Simulation summary

Within HSE06 at r2SCAN's lattice, the N_As-Mg_Ga complex in GaAs (C3v-symmetric defect, net charge -1) is found to have an average distance between the defect N and its 3 neighbouring Ga atoms in a supercell of 64 lattice sites sampled at a single k-point of 2.020 Å and a Mg–N bond length at the defect (64-site supercell, single k-point) of 2.123 Å.